formula; case; functional; remark; result
clean Ru(0001); "reaction Hacac → C5H7O2* + H* (by C-H scission; Hacac = acetylacetone (enol)), 1.01 nm² cell, gas at 10 Pa"; transition-state theory on r²SCAN+rVV10; this method missed its lab check on sticking probabilities; "log10 of the net rate per site in s⁻¹, ignoring competing reactions (150 °C) 4.4; log10 of the net rate per site in s⁻¹, ignoring competing reactions (250 °C) 4.4; log10 of the net rate per site in s⁻¹, ignoring competing reactions (350 °C) 4.3; log10 of the net rate per site in s⁻¹, ignoring competing reactions (450 °C) 4.3"
amorphous Al2O3 with 7.2 OH per nm²; "reaction [C5H7O2]* + Ru(EtCp)2 → EtCp* + [C5H7O2]Ru(EtCp)* (Ru(EtCp)2 = bis(ethylcyclopentadienyl)ruthenium) at a full inhibitor layer of acetylacetone (enol) (bound by Hacac + OH* → C5H7O2* + H2O; 3.6 per nm²), less one molecule per cell,, 1.11 nm² cell, gas at 10 Pa"; transition-state theory on rev-vdW-DF2//r²SCAN+rVV10; "not checked against measurements; from a constrained structure, not a true saddle; one patch of a glass that a learned potential made; the final products' energy is unknown; the slab has a lower form; with estimated vibrations"; "log10 of the net rate per site in s⁻¹, ignoring competing reactions (150 °C) -69.0; log10 of the net rate per site in s⁻¹, ignoring competing reactions (250 °C) -56.3; log10 of the net rate per site in s⁻¹, ignoring competing reactions (350 °C) -47.7"
TiN(100) (clean surface); "reaction [C2H5O]* + Ru(EtCp)2 → EtCp* + [C2H5O]Ru(EtCp) (Ru(EtCp)2 = bis(ethylcyclopentadienyl)ruthenium) at a full inhibitor layer of ethanol (bound by EtOH → C2H5O* + ½ H2; 6.7 per nm²), 1.78 nm² cell, gas at 10 Pa"; transition-state theory on r²SCAN+rVV10; "not checked against measurements; from a constrained structure, not a true saddle; the final products' energy is unknown; with estimated vibrations"; "log10 of the net rate per site in s⁻¹, ignoring competing reactions (150 °C) -96.3; log10 of the net rate per site in s⁻¹, ignoring competing reactions (250 °C) -78.2; log10 of the net rate per site in s⁻¹, ignoring competing reactions (350 °C) -65.8"
a-SiO2 with an OH site density of 4.1 sites/nm²; "reaction O-H* + HfCp(NMe2)3 → O-Hf(C5H5)(NMe2)2* + HNMe2 (HfCp(NMe2)3 = (cyclopentadienyl)tris(dimethylamido)hafnium) at a full inhibitor layer of methanesulfonic acid (bound by MeSO3H + OH* → CH3SO3* + H2O; 3.4 per nm²), less one molecule per cell,, 1.45 nm² cell, gas at 10 Pa"; transition-state theory on HSE06-D3(BJ)//r²SCAN+rVV10; "not checked against measurements; a spectator ligand has slipped on or left its metal; an unconfirmed saddle; one patch of a glass that a learned potential made; the slab has a lower form; with estimated vibrations"; "log10 of the net rate per site in s⁻¹, ignoring competing reactions (150 °C) -5.0; log10 of the net rate per site in s⁻¹, ignoring competing reactions (250 °C) -5.2; log10 of the net rate per site in s⁻¹, ignoring competing reactions (350 °C) -5.3"
NH2/NH-terminated amorphous Si3N4 (4.3 NH2/nm², 4.3 NH/nm²); "reaction [C2H3O2]* + HfCpCl3 → Cl* + [C2H3O2]Hf(C5H5)Cl2 (HfCpCl3 = trichloro(cyclopentadienyl)hafnium) at a full inhibitor layer of acetic acid (bound by AcOH + NH2* → C2H3O2* + NH3; 4.3 per nm²), less one molecule per cell,, 1.16 nm² cell, gas at 10 Pa"; transition-state theory on HSE06-D3(BJ)//r²SCAN+rVV10; "not checked against measurements; its edge-sharing tetrahedra may be unusually reactive; one patch of a glass that a learned potential made; the slab has a lower form; with estimated vibrations"; "log10 of the net rate per site in s⁻¹, ignoring competing reactions (150 °C) -12.7; log10 of the net rate per site in s⁻¹, ignoring competing reactions (250 °C) -8.5; log10 of the net rate per site in s⁻¹, ignoring competing reactions (350 °C) -7.5"
H/Si(100)-(2×1) at one H per dimer atom; reaction TiI4 → TiI3* + I* (opening one of the surface's Si-Si bonds), 1.18 nm² cell, gas at 10 Pa; transition-state theory on rev-vdW-DF2//r²SCAN+rVV10; "this method missed its lab check on sticking probabilities; the product can fall back, so it assumes a further step that takes 1 s; with estimated vibrations"; "log10 of the net rate per site in s⁻¹, ignoring competing reactions (150 °C) -21.4; log10 of the net rate per site in s⁻¹, ignoring competing reactions (250 °C) -20.1; log10 of the net rate per site in s⁻¹, ignoring competing reactions (350 °C) -19.2; log10 of the net rate per site in s⁻¹, ignoring competing reactions (450 °C) -18.5"
m-ZrO2(-111) hydroxylated with 4.5 bridging OH nm⁻²; "reaction C5H7O2* + H* → Hacac at a full inhibitor layer of acetylacetone (enol) (bound by Hacac + OH* → C5H7O2* + H2O; 3.0 per nm²), 1.33 nm² cell"; transition-state theory on r²SCAN+rVV10; "this method missed its lab check on layers' densities and losses; a higher saddle may lie on the way; from a constrained structure, not a true saddle; the loss may only thin the layer; with estimated vibrations"; "log10 of the net rate per site in s⁻¹, ignoring competing reactions (150 °C) -21.4; log10 of the net rate per site in s⁻¹, ignoring competing reactions (250 °C) -14.8; log10 of the net rate per site in s⁻¹, ignoring competing reactions (350 °C) -10.2; log10 of the net rate per site in s⁻¹, ignoring competing reactions (450 °C) -6.9"
clean Cu(111); "reaction HfCp(NMe2)3 → C11H22HfN3* + H* (by C-H scission; HfCp(NMe2)3 = (cyclopentadienyl)tris(dimethylamido)hafnium) at a full inhibitor layer of 1,3-dimethylimidazol-2-ylidene (bound by IMe → C5H7N2* + ½ H2; 3.4 per nm²), less one molecule per cell,, 1.48 nm² cell, gas at 10 Pa"; transition-state theory on optB88-vdW//r²SCAN+rVV10; "not checked against measurements; a higher saddle may lie on the way; a product has no bond to the surface, and might desorb; an unconfirmed saddle; assumes that the H is carried off; the inhibitors move aside, over an unknown barrier; with estimated vibrations"; "log10 of the net rate per site in s⁻¹, ignoring competing reactions (150 °C) -10.4; log10 of the net rate per site in s⁻¹, ignoring competing reactions (250 °C) -8.9; log10 of the net rate per site in s⁻¹, ignoring competing reactions (350 °C) -7.8"